DFT results

[DFT-r2SCAN] hexagonal NbHfCAs (P-6m2): dip position in the reflection spectrum = 440 nm, reflectance at the local minimum of the reflection spectrum = 41 %
[DFT-r2SCAN] tetragonal Ga2Rh2La (P4/nmm): mean atomic volume = 18.8 A^3/atom
[DFT-r2SCAN] cubic WPaRb2O6 (Fm-3m): density of states at the Fermi level = 0.45 per eV per atom
[DFT-HSE06] triclinic potassium europium double molybdate (P-1): theoretical direct band gap = 2.96 eV
[DFT-r2SCAN] tetragonal Rh3Ti2Mg (P4/mmm): mean atomic volume = 14.8 A^3/atom
[DFT-r2SCAN] triclinic InAg2SrF8 (P-1): mean-field estimate of the ordering temperature = 189 K, paramagnetic Curie temperature θp = 189 K, energy span of the magnon dispersion = 390 meV
[DFT-r2SCAN] monoclinic GaZnZr2 (P21/m): unscreened Drude plasma energy = 3.92 eV, minimum Drude plasma frequency over polarization directions = 3.08 eV, lowest plasmon energy = 16.01 eV, solar absorptivity of the opaque material = 49 %, T_lum (film thickness 10 nm) = 35 %, width of the hyperbolic frequency range = 0.00 eV
[DFT-r2SCAN] monoclinic Co4Er5Si14 (P21/c): Er 5d orbital occupancy per atom = 2.4, occupied Er 5d band center relative to the Fermi level = -3.13 eV, Co 3d orbital occupancy per atom = 8.0, occupied Co 3d band center relative to the Fermi level = -2.22 eV, Si 3p orbital occupancy per atom = 2.8, occupied Si 3p band center relative to the Fermi level = -3.83 eV
[r2SCAN+U] monoclinic WMgBaF7 (P21/c): Ba 5p orbital occupancy per atom = 6.0, centre of gravity of the occupied Ba 5p states with respect to the top of the valence band = -11.71 eV, W 5d orbital occupancy per atom = 3.8, centre of gravity of the occupied W 5d states with respect to the top of the valence band = -2.40 eV, F 2p orbital occupancy per atom = 5.7, centre of gravity of the occupied F 2p states with respect to the top of the valence band = -4.92 eV
[DFT-r2SCAN] orthorhombic SnIrMg (Pnma): 11 component of the elastic stiffness tensor in Voigt notation = 179 GPa, 12 component of the elastic stiffness tensor in Voigt notation = 75.7 GPa, 13 component of the elastic stiffness tensor in Voigt notation = 102 GPa, 22 component of the elastic stiffness tensor in Voigt notation = 174 GPa, 23 component of the elastic stiffness tensor in Voigt notation = 38.3 GPa, 33 component of the elastic stiffness tensor in Voigt notation = 117 GPa
[DFT-r2SCAN] tetragonal ZrMgSc2N (P4/mmm): mean Sc Bader volume = 14.4 Å^3, mean Mg Bader volume = 11.9 Å^3, mean Zr Bader volume = 35.8 Å^3, mean N Bader volume = 14.9 Å^3
[DFT-r2SCAN] hexagonal In3Pd2Hf3 (P-62m): modulus of rigidity (G) = 49.9 GPa, Young's modulus (Y) = 132 GPa, Poisson ratio = 0.32, crystal density = 11.3 g/cc, K = 124 GPa, A^U = 0.74
[r2SCAN+rVV10] monoclinic Pu2NpRb2Se6 (C2/m): Rb 4p orbital occupancy per atom = 6.0, centre of gravity of the occupied Rb 4p states with respect to the top of the valence band = -11.14 eV, Np 6d orbital occupancy per atom = 2.2, Np 5f orbital occupancy per atom = 3.9, centre of gravity of the occupied Np 5f states with respect to the top of the valence band = -1.15 eV, Pu 6d orbital occupancy per atom = 2.0
[DFT-r2SCAN] V6Cr5Ru (Immm): ⟨q_Bader⟩(V) = 0.58 e, ⟨q_Bader⟩(Cr) = -0.35 e, ⟨q_Bader⟩(Ru) = -1.69 e
[r2SCAN+rVV10 shifted to the HSE06 gap] C15H16AlN3O (P-1): photon energy at which the direct absorption coefficient reaches 1 μm⁻¹ = 3.09 eV, theoretical blueshift of the absorption onset from the bandgap = 0.07 eV, photon energy at which the direct absorption coefficient reaches 10 μm⁻¹ = 3.21 eV, α_dir(589 nm) = 0.00 per μm, ideal solar cell efficiency for a 0.5 μm thick absorber with direct absorption only = 3.5 %
[r2SCAN+rVV10] monoclinic ZrTe2Br5 (C2/m): mean Zr Bader volume = 12.8 Å^3, mean Te Bader volume = 35.0 Å^3, mean Br Bader volume = 36.5 Å^3
[r2SCAN+U] trigonal NpTlLiI6 (P-31c): magnetic polarization J = 0.089 T
[r2SCAN shifted to the HSE06 gap + SOC] rhombohedral Cs2PbS2O8 (R-3m): refractive index perpendicular to the c axis at 589 nm = 1.76, n (E ∥ c, λ = 589 nm) = 1.75
[DFT-r2SCAN] monoclinic RhZn3Tl2F12 (C2/m): electron effective mass = 16.00 m_0
[DFT-r2SCAN] CaScCu2 (P4/mmm): intraband plasma frequency = 5.08 eV, r.m.s. Fermi speed = 4.99 ×10⁵ m/s, electrical resistivity times electron MFP = 9.92 ×10⁻¹⁶ Ω m², minimum plasma frequency = 4.41 eV, largest principal plasma frequency = 5.39 eV, electrical resistivity times electron mean free path (ρ·λ) for transport along the best axis = 9.19 ×10⁻¹⁶ Ω m²
[DFT-HSE06] C3H6N14O2 (P-1): theoretical E_gap = 4.59 eV
[DFT-r2SCAN] tetragonal Co4Si (I4/m): mean atomic volume = 10.8 A^3/atom
[DFT-r2SCAN] BaCoGe3 (I4mm): Co–Ge nearest-neighbor distance = 2.42 angstrom, Ba–Ge nearest-neighbor distance = 3.28 angstrom
[DFT-r2SCAN] tetragonal Zn3FeHf4 (P4/mmm): N(EF) including spin-orbit coupling = 0.44 per eV per atom, E_coh with spin-orbit coupling = 4.36 eV per atom
[DFT-r2SCAN] rhombohedral InCu8Y3 (R3m): ⟨q_Bader⟩(Y) = 1.54 e, ⟨q_Bader⟩(Cu) = -0.56 e, ⟨q_Bader⟩(In) = -0.18 e
[DFT-r2SCAN] monoclinic Y6SbAs3P2 (C2/m): Y–As nearest-neighbor distance = 2.85 angstrom, Y–P nearest-neighbor distance = 2.85 angstrom, Y–Sb nearest-neighbor distance = 3.00 angstrom
[DFT-r2SCAN] monoclinic CuNi4Ge (C2/m): Ni 3d orbital occupancy per atom = 8.9, occupied Ni 3d band center relative to the Fermi level = -1.76 eV, Cu 3d orbital occupancy per atom = 9.7, occupied Cu 3d band center relative to the Fermi level = -3.32 eV, Ge 4s orbital occupancy per atom = 1.5, occupied Ge 4s band center relative to the Fermi level = -10.02 eV
[r2SCAN+rVV10] tetragonal AuKS2 (P4/mbm): K 3p orbital occupancy per atom = 6.0, centre of gravity of the occupied K 3p states with respect to the top of the valence band = -13.17 eV, Au 5d orbital occupancy per atom = 9.1, centre of gravity of the occupied Au 5d states with respect to the top of the valence band = -4.43 eV, S 3p orbital occupancy per atom = 4.8, centre of gravity of the occupied S 3p states with respect to the top of the valence band = -2.29 eV
[r2SCAN+U] NaSnMoF6 (P-31c): electron effective mass for density of states calculations = 1.2 m_0, 300 K effective density of conduction-band states NC = 3.5e+19 cm⁻³, ΔE to next CB (same spin) = 0.44 eV, ΔE from CBM to opposite-spin CBM = 0.09 eV, effective mass of holes = 1.8 m_0, mdh* = 1.7 m_0
[r2SCAN+rVV10] monoclinic Sc2OCl2 (C2/m): theoretical E_gap = 0.33 eV
[r2SCAN+rVV10] triclinic C24H24N2O8 (P-1): E_f = -0.33 eV per atom
[DFT-r2SCAN] rhombohedral In3ZnPd3 (R-3m): (ρλ)_max (worst transport axis) = 9.79 ×10⁻¹⁶ Ω m²